First-principles data

CHGNet 0.3.0 (machine-learned potential) run on CoAgAl (Pm), at 2.5 GPa finished: volume = 14.2 Å³/atom
DFT (PBE) run on chalcopyrite ZnSnP2 (I-42d) finished: volume = 23.2 Å³/atom
DFT (r2SCAN) run on NbTi3O8 (Pmm2, No. 25) finished: volume = 17.5 Å³/atom
DFT-LDA run on Y4Al4Ge3Si (Amm2), +3% biaxial strain in the (001) plane, other dimensions held finished: density of states within about 0.4 eV of the Fermi level = 0.315 states/eV per atom, energy relative to the unstrained cell = 22.38 meV/atom, mean in-plane stress, positive in tension = 5.792 GPa
DFT (PBEsol) run on AuAgHg2 (Fm-3m, No. 225) finished: formation energy = 0.00 eV/atom
PBE+U run on Pb4AlV3O13 (R3m, No. 160) finished: magnetic moment = 0.00 μB/atom
DFT (PBEsol) run on WHf5Cr2N8 (Cm) (remark: not the ground state) finished: calculated band gap = 0.00 eV
rev-vdW-DF2 run on niggliite (PtSn), under uniaxial strain of -1.5% in the [0001] direction finished: calculated band gap = 0.00 eV [measured: unstrained PtSn (B8_1, P63/mmc): band gap 0 eV (a metal, no gap)]